Relaxed structures from a DFT study of As on Ga's site at the perfect screw dislocation in GaAs (F-43m)

They can include metastable forms and reference structures, such as a clean host or a free molecule. Learned potentials proposed many of the starting structures, and made any amorphous part.

The defect in the dipole's cell (As289Ga287, charge +2), relaxed in r2SCAN:
576
Lattice="21.2493 -19.6576 2.0034 20.655 19.6576 -2.0062 0 0 16.0337" pbc="T T T"
Ga 30.107 10.233 -0.979
As 27.778 9.46 -0.758
Ga 13.836 6.888 -0.677
As 13.841 9.345 -0.747
As 25.458 6.193 -0.567
Ga 16.153 10.179 -0.597
Ga 23.119 10.265 -0.57
As 16.153 12.636 -0.561
Ga 25.43 13.557 -0.595
As 18.506 6.127 -0.506
Ga 20.812 6.971 -0.49
As 20.807 9.424 -0.531
As 23.113 12.72 -0.508
Ga 18.462 13.477 -0.473
Ga 18.532 3.675 -0.363
As 18.439 15.931 -0.325
Ga 20.741 16.785 -0.296
Ga 40.732 0.404 0.025
As 20.662 19.234 -0.032
Ga 5.793 0.48 0.111
As 30.084 0.613 0.153
As 25.718 -3.628 0.392
Ga 14.123 -2.956 0.381
As 5.69 2.92 0.384
Ga 36.013 3.625 0.417
Ga 28.052 -2.833 0.5
As 33.689 2.756 0.582
Ga 8.005 3.691 0.621
As 11.855 -3.885 0.691
As 8.01 6.159 0.735
As 30.402 -6.947 0.844
Ga 11.813 -6.299 0.769
Ga 31.291 6.951 0.893
As 10.335 9.397 0.985
As 31.291 9.405 0.973
As 9.461 -6.972 1.116
Ga 10.329 6.933 1.064
Ga 32.706 -6.139 1.195
As 28.95 6.225 1.206
Ga 12.663 10.173 1.207
As 32.682 -3.633 1.287
As 12.725 2.782 1.329
Ga 28.893 3.8 1.283
Ga 26.612 10.281 1.287
As 15.014 6.092 1.372
Ga 24.288 7.007 1.447
As 17.321 9.381 1.424
As 24.292 9.458 1.419
As 26.616 12.739 1.361
Ga 14.98 13.45 1.428
Ga 7.042 -2.77 1.526
Ga 15.027 3.633 1.519
As 21.982 6.162 1.522
Ga 17.326 6.925 1.474
Ga 19.632 10.22 1.474
As 19.624 12.674 1.525
Ga 21.934 13.517 1.521
As 4.741 -3.642 1.583
Ga 35.027 -2.922 1.585
As 26.623 2.929 1.576
As 10.713 -0.571 1.659
As 19.704 2.853 1.677
Ga 21.998 3.71 1.66
As 21.9 15.968 1.679
As 34.871 -0.475 1.92
Ga 12.946 0.367 1.917
Ga 26.647 0.49 1.875
As 17.502 -0.453 2.022
As 24.387 -0.393 1.974
Ga 2.287 0.438 2.002
Ga 19.791 0.407 1.968
Ga 37.217 0.38 2.01
As 6.96 -0.335 2.094
As 20.012 -16.804 2.288
Ga 22.318 -15.952 2.305
As 22.204 -3.686 2.292
Ga 17.57 -2.903 2.275
Ga 24.504 -2.837 2.335
As 22.288 -13.498 2.442
As 19.927 -6.984 2.442
Ga 22.237 -6.143 2.449
As 15.27 -3.754 2.402
As 37.175 2.819 2.38
Ga 4.538 3.728 2.406
Ga 17.638 -12.736 2.485
Ga 24.6 -12.664 2.517
As 17.624 -10.281 2.539
As 24.594 -10.204 2.549
Ga 19.94 -9.441 2.49
Ga 15.281 -6.207 2.536
As 15.316 -13.576 2.582
As 26.909 -6.906 2.614
As 29.258 -3.632 2.648
Ga 10.613 -2.917 2.61
Ga 26.907 -9.368 2.683
As 9.176 3.01 2.722
Ga 32.524 3.643 2.728
Ga 12.968 -9.479 2.752
As 12.97 -7.031 2.769
Ga 29.24 -6.122 2.797
As 32.478 6.102 2.825
Ga 30.112 10.246 3.032
Ga 9.077 0.604 3.068
As 11.522 6.105 3.136
As 33.916 -7.026 3.192
Ga 8.289 -6.101 3.184
As 30.142 3.044 3.24
Ga 11.524 3.637 3.23
Ga 13.838 6.916 3.334
Ga 27.772 7.007 3.263
As 13.829 9.38 3.263
As 27.784 9.459 3.259
As 8.316 -3.633 3.36
Ga 31.551 -2.949 3.376
As 25.458 6.196 3.445
Ga 16.149 10.19 3.41
Ga 23.115 10.258 3.439
As 16.143 12.648 3.445
Ga 25.425 13.549 3.405
As 18.498 6.115 3.501
Ga 20.806 6.963 3.518
As 20.803 9.417 3.476
As 23.111 12.711 3.498
Ga 18.455 13.485 3.536
As 36.218 -3.75 3.566
Ga 3.546 -2.834 3.647
As 16.214 2.811 3.583
Ga 18.52 3.661 3.646
Ga 25.453 3.751 3.582
Ga 38.525 -2.903 3.695
Ga 29.866 0.741 3.749
As 23.166 2.892 3.685
As 18.426 15.94 3.685
Ga 20.73 16.792 3.716
As 38.456 -0.452 3.947
As 3.388 -0.396 3.989
As 20.965 -0.423 3.988
As 27.779 -0.391 3.953
Ga 16.262 0.372 3.966
Ga 23.239 0.447 3.954
Ga 40.754 0.405 3.999
As 20.64 19.24 3.991
As 13.937 -0.484 4.068
Ga 5.656 0.437 4.074
Ga 33.922 0.409 4.078
As 23.484 -16.772 4.285
Ga 18.838 -15.994 4.323
As 18.738 -3.726 4.292
Ga 21.035 -2.871 4.265
Ga 18.763 -6.18 4.44
As 25.68 -3.65 4.41
Ga 14.078 -2.928 4.387
As 5.712 2.904 4.394
Ga 36.01 3.648 4.449
As 18.804 -13.54 4.469
As 25.763 -13.476 4.528
Ga 21.119 -12.697 4.455
As 21.106 -10.241 4.497
Ga 23.42 -9.406 4.537
As 16.454 -7.022 4.526
As 23.407 -6.946 4.48
Ga 27.995 -2.849 4.525
As 31.717 -0.608 4.462
Ga 14.155 -12.759 4.635
Ga 16.462 -9.475 4.56
Ga 25.72 -6.115 4.576
As 33.696 2.805 4.644
Ga 28.076 -12.661 4.701
As 14.147 -10.311 4.706
As 28.075 -10.207 4.71
As 11.745 -3.666 4.676
Ga 7.999 3.828 4.681
Ga 11.76 -6.149 4.769
As 7.988 6.251 4.759
Ga 30.402 -9.438 4.94
As 30.412 -6.978 4.862
Ga 31.289 6.945 4.902
As 10.338 9.406 4.997
As 31.29 9.401 4.977
As 9.452 -6.95 5.131
Ga 10.333 6.946 5.072
Ga 32.765 -6.314 5.198
As 28.958 6.186 5.234
As 32.812 -3.891 5.288
Ga 12.665 10.173 5.251
Ga 26.6 10.288 5.291
As 12.719 2.733 5.368
Ga 28.916 3.742 5.373
As 15.008 6.075 5.377
As 17.319 9.378 5.427
As 24.287 9.455 5.427
As 26.601 12.738 5.37
Ga 7.062 -2.812 5.5
Ga 15.024 3.609 5.535
As 21.978 6.161 5.53
Ga 17.321 6.918 5.482
Ga 24.283 7.003 5.459
Ga 19.632 10.22 5.48
As 19.627 12.677 5.528
Ga 14.983 13.441 5.45
Ga 21.939 13.522 5.525
As 4.747 -3.657 5.583
Ga 35.085 -2.954 5.593
As 26.617 2.927 5.593
Ga 9.042 0.552 5.673
As 19.7 2.853 5.683
Ga 21.995 3.71 5.67
As 21.911 15.977 5.68
As 35.151 -0.502 5.94
Ga 19.779 0.405 5.94
Ga 26.634 0.494 5.932
As 17.5 -0.461 5.967
As 6.833 -0.392 6.025
As 24.373 -0.393 6.004
Ga 2.282 0.438 6.047
Ga 37.397 0.384 6.02
Ga 12.852 0.327 6.132
As 20.011 -16.807 6.291
Ga 22.316 -15.96 6.308
As 22.196 -3.688 6.309
Ga 17.559 -2.908 6.268
As 22.288 -13.506 6.449
As 15.262 -3.761 6.382
Ga 24.493 -2.837 6.358
As 37.205 2.816 6.383
Ga 4.535 3.725 6.388
Ga 17.641 -12.728 6.499
Ga 24.6 -12.669 6.527
Ga 19.94 -9.438 6.503
As 19.925 -6.983 6.456
Ga 15.279 -6.214 6.531
Ga 22.234 -6.144 6.462
As 15.323 -13.56 6.606
As 17.626 -10.274 6.553
As 24.587 -10.214 6.557
As 26.895 -6.941 6.617
As 29.228 -3.684 6.63
Ga 12.964 -9.48 6.727
Ga 26.905 -9.401 6.687
As 12.961 -7.028 6.716
As 9.171 2.865 6.655
Ga 29.216 -6.148 6.798
Ga 10.611 -3.018 6.824
Ga 32.436 3.656 6.779
As 32.464 6.113 6.845
As 31.682 -0.637 6.996
Ga 30.106 10.237 7.039
As 10.698 -0.593 7.082
As 11.507 6.098 7.14
Ga 8.268 -6.109 7.205
Ga 31.572 -3.069 7.192
Ga 11.479 3.635 7.206
As 33.916 -7.03 7.267
As 30.123 2.869 7.31
Ga 13.836 6.887 7.341
Ga 27.757 7.033 7.254
As 13.84 9.343 7.274
As 27.774 9.472 7.257
As 8.273 -3.653 7.4
Ga 16.153 10.177 7.42
Ga 23.118 10.268 7.447
Ga 25.43 13.557 7.42
As 18.505 6.126 7.51
As 25.454 6.191 7.453
Ga 20.812 6.971 7.527
As 20.806 9.425 7.486
As 16.153 12.634 7.457
As 23.112 12.722 7.508
Ga 18.462 13.476 7.544
As 36.221 -3.761 7.604
Ga 3.562 -2.826 7.648
As 16.236 2.817 7.599
Ga 25.456 3.743 7.607
Ga 38.522 -2.907 7.719
As 23.159 2.892 7.694
Ga 18.531 3.674 7.655
As 18.44 15.931 7.693
Ga 20.741 16.785 7.722
Ga 33.842 0.335 7.875
As 38.463 -0.46 8.017
As 3.486 -0.383 8.003
As 20.909 -0.421 7.997
As 27.765 -0.401 7.963
Ga 16.429 0.381 7.969
Ga 23.188 0.446 7.96
Ga 40.745 0.404 8.039
As 20.663 19.234 7.988
As 14.189 -0.506 8.055
Ga 5.791 0.48 8.128
As 23.477 -16.77 8.297
Ga 18.851 -15.984 8.333
As 18.716 -3.722 8.3
Ga 21.013 -2.87 8.272
Ga 29.968 0.559 8.288
Ga 18.75 -6.177 8.449
As 25.685 -3.666 8.414
Ga 14.124 -2.955 8.397
As 5.69 2.92 8.402
Ga 35.994 3.619 8.438
As 18.814 -13.535 8.477
As 25.765 -13.477 8.54
Ga 21.125 -12.696 8.461
As 21.108 -10.243 8.505
Ga 23.421 -9.408 8.546
As 16.439 -7.014 8.536
As 23.406 -6.952 8.489
Ga 27.991 -2.824 8.505
Ga 14.14 -12.74 8.648
Ga 16.451 -9.469 8.571
Ga 25.718 -6.124 8.58
As 33.681 2.74 8.607
Ga 8.005 3.691 8.638
Ga 28.072 -12.641 8.746
As 14.127 -10.281 8.716
As 28.075 -10.191 8.736
As 11.856 -3.884 8.708
Ga 11.814 -6.297 8.786
As 8.009 6.157 8.753
As 30.405 -6.963 8.867
Ga 31.285 6.967 8.911
Ga 30.408 -9.43 8.954
As 10.335 9.394 9.006
As 31.293 9.418 8.992
As 9.462 -6.969 9.131
Ga 10.329 6.931 9.083
Ga 32.718 -6.181 9.222
As 28.941 6.257 9.223
Ga 12.665 10.167 9.234
As 32.715 -3.698 9.317
As 12.726 2.782 9.347
Ga 28.935 3.839 9.286
Ga 26.611 10.285 9.306
As 15.014 6.092 9.391
As 17.321 9.38 9.442
As 24.291 9.463 9.435
As 26.616 12.743 9.378
Ga 14.983 13.443 9.448
Ga 7.042 -2.769 9.543
Ga 15.027 3.633 9.537
As 21.982 6.163 9.54
Ga 17.327 6.924 9.491
Ga 24.288 7.012 9.463
Ga 19.633 10.22 9.491
As 19.624 12.675 9.543
Ga 21.934 13.517 9.539
As 4.74 -3.642 9.6
Ga 35.044 -2.938 9.6
As 26.653 2.91 9.585
As 10.714 -0.57 9.675
As 19.7 2.854 9.697
Ga 21.995 3.71 9.68
As 21.899 15.968 9.698
As 34.922 -0.491 9.919
Ga 12.948 0.367 9.934
Ga 26.588 0.445 9.907
As 17.498 -0.453 10.045
As 24.329 -0.397 10
Ga 2.288 0.438 10.022
Ga 19.784 0.408 9.995
Ga 37.244 0.378 10.02
As 6.959 -0.335 10.111
As 20.015 -16.805 10.304
Ga 22.319 -15.952 10.322
As 22.188 -3.694 10.308
Ga 17.569 -2.903 10.294
Ga 24.481 -2.838 10.346
As 15.27 -3.752 10.421
As 37.181 2.817 10.39
Ga 4.539 3.728 10.424
As 22.287 -13.499 10.46
Ga 17.635 -12.739 10.503
Ga 24.599 -12.666 10.535
Ga 19.936 -9.444 10.508
As 19.921 -6.989 10.46
Ga 22.228 -6.148 10.465
As 15.316 -13.579 10.6
As 17.622 -10.283 10.556
As 24.592 -10.207 10.566
As 26.906 -6.913 10.627
Ga 15.282 -6.204 10.554
As 29.259 -3.64 10.63
Ga 10.614 -2.915 10.627
Ga 26.905 -9.371 10.7
As 9.176 3.01 10.74
Ga 32.485 3.654 10.731
Ga 12.97 -9.472 10.77
As 12.971 -7.026 10.787
Ga 29.234 -6.114 10.806
As 32.482 6.111 10.837
Ga 30.005 0.616 10.87
Ga 30.111 10.253 11.049
Ga 9.078 0.604 11.084
As 33.919 -7.036 11.227
Ga 8.29 -6.099 11.201
As 30.135 3.009 11.228
Ga 11.524 3.636 11.248
As 11.522 6.105 11.155
Ga 31.559 -2.939 11.348
Ga 27.772 7.018 11.279
As 13.83 9.378 11.288
As 27.784 9.468 11.281
As 8.316 -3.631 11.377
Ga 13.839 6.915 11.354
Ga 16.15 10.189 11.429
Ga 25.427 13.548 11.424
As 18.498 6.116 11.519
As 25.459 6.201 11.457
Ga 20.806 6.964 11.534
As 20.804 9.418 11.494
Ga 23.115 10.259 11.456
As 16.144 12.647 11.467
As 23.112 12.712 11.515
As 36.223 -3.758 11.589
As 16.213 2.811 11.602
Ga 25.462 3.754 11.557
Ga 18.455 13.484 11.555
Ga 38.526 -2.906 11.716
Ga 3.546 -2.835 11.665
As 23.173 2.895 11.699
Ga 18.52 3.661 11.665
As 18.425 15.94 11.707
Ga 20.729 16.792 11.736
As 27.914 -0.338 11.872
As 38.456 -0.454 11.971
As 3.388 -0.397 12.008
As 20.963 -0.421 12.02
Ga 16.261 0.373 11.987
Ga 23.235 0.449 11.985
Ga 33.918 0.369 12.044
Ga 40.754 0.404 12.022
As 20.637 19.24 12.014
As 13.936 -0.484 12.087
Ga 5.656 0.437 12.092
As 31.672 -0.568 12.208
As 23.485 -16.772 12.303
Ga 18.84 -15.993 12.338
As 18.738 -3.725 12.313
Ga 21.035 -2.87 12.285
As 25.684 -3.642 12.408
Ga 14.079 -2.927 12.406
As 5.712 2.905 12.412
As 18.807 -13.539 12.486
As 25.764 -13.475 12.546
Ga 21.121 -12.696 12.472
As 21.107 -10.24 12.514
As 16.456 -7.02 12.544
As 23.409 -6.943 12.494
Ga 18.764 -6.178 12.458
Ga 27.977 -2.772 12.453
Ga 36.011 3.644 12.456
Ga 14.155 -12.754 12.648
Ga 16.463 -9.472 12.577
Ga 23.421 -9.402 12.553
Ga 25.722 -6.106 12.583
As 33.701 2.784 12.617
Ga 28.077 -12.659 12.719
As 14.15 -10.306 12.723
As 28.076 -10.204 12.727
As 11.746 -3.663 12.695
Ga 7.999 3.83 12.699
Ga 11.761 -6.146 12.787
As 7.988 6.253 12.776
As 30.41 -6.97 12.872
Ga 31.287 6.948 12.902
Ga 30.401 -9.431 12.956
As 10.338 9.412 13.013
As 31.29 9.403 12.994
As 9.452 -6.945 13.15
Ga 10.333 6.95 13.089
Ga 32.756 -6.292 13.221
As 28.964 6.174 13.246
As 32.793 -3.863 13.296
Ga 28.92 3.718 13.269
Ga 12.662 10.184 13.27
Ga 26.602 10.287 13.312
As 12.719 2.732 13.386
As 15.009 6.073 13.396
As 17.321 9.377 13.446
As 24.288 9.455 13.445
As 26.601 12.737 13.391
Ga 7.063 -2.812 13.517
As 21.979 6.163 13.547
Ga 17.322 6.918 13.499
Ga 24.285 7.003 13.469
Ga 19.633 10.22 13.497
As 19.629 12.676 13.546
Ga 14.98 13.445 13.47
Ga 21.941 13.521 13.543
As 4.748 -3.658 13.601
Ga 35.075 -2.966 13.608
As 26.623 2.949 13.58
Ga 15.024 3.609 13.553
Ga 9.042 0.552 13.69
As 19.703 2.853 13.701
Ga 21.998 3.713 13.678
As 21.912 15.976 13.698
Ga 26.732 0.521 13.814
As 35.127 -0.51 13.944
As 17.502 -0.46 13.991
As 6.834 -0.393 14.042
As 24.451 -0.374 14.01
Ga 19.781 0.405 13.967
Ga 37.382 0.38 14.039
Ga 12.85 0.327 14.15
Ga 2.281 0.438 14.067
As 20.014 -16.807 14.307
Ga 22.318 -15.959 14.325
As 22.214 -3.677 14.325
Ga 17.562 -2.907 14.288
As 15.264 -3.761 14.401
Ga 24.514 -2.819 14.357
As 37.205 2.816 14.393
Ga 4.535 3.727 14.405
As 22.291 -13.503 14.466
Ga 17.642 -12.727 14.514
Ga 24.602 -12.664 14.544
Ga 19.944 -9.434 14.52
As 19.933 -6.978 14.474
Ga 15.28 -6.213 14.549
Ga 22.244 -6.135 14.478
As 15.323 -13.562 14.617
As 17.629 -10.273 14.57
As 24.591 -10.208 14.573
As 26.899 -6.929 14.627
As 29.209 -3.66 14.601
Ga 12.965 -9.479 14.742
Ga 26.908 -9.392 14.702
As 12.962 -7.027 14.734
As 9.171 2.866 14.671
Ga 32.505 3.64 14.736
Ga 29.219 -6.128 14.805
Ga 10.611 -3.018 14.841
As 31.675 -0.558 14.779
As 32.453 6.1 14.848
As 10.697 -0.593 15.101
Ga 8.268 -6.109 15.223
Ga 31.523 -3.015 15.173
Ga 11.479 3.636 15.222
As 11.507 6.099 15.156
As 33.91 -7.015 15.286
As 30.115 2.922 15.291
Ga 27.766 7.016 15.264
As 8.273 -3.653 15.418
As 36.211 -3.756 15.626
As 16.238 2.817 15.616
Ga 25.454 3.748 15.595
Ga 38.514 -2.907 15.738
Ga 3.563 -2.826 15.666
As 23.164 2.893 15.705
As 27.848 -0.359 15.933
Ga 33.845 0.373 15.878
As 38.444 -0.459 16.04
As 3.488 -0.383 16.02
As 20.943 -0.416 16.012
Ga 16.426 0.381 15.987
Ga 23.234 0.447 15.961
As 14.187 -0.506 16.073
As 23.477 -16.769 16.315
Ga 18.854 -15.983 16.348
As 18.726 -3.719 16.317
Ga 21.026 -2.866 16.287
As 18.816 -13.532 16.492
Ga 21.128 -12.691 16.478
As 21.116 -10.235 16.522
As 23.423 -6.935 16.505
Ga 18.754 -6.175 16.465
As 25.766 -13.474 16.557
Ga 16.451 -9.472 16.586
Ga 23.43 -9.396 16.563
As 16.442 -7.015 16.553
Ga 25.74 -6.102 16.594
Ga 14.139 -12.748 16.658
As 14.125 -10.288 16.73
Ga 28.074 -12.636 16.762
As 28.077 -10.184 16.751
Ga 30.409 -9.419 16.969
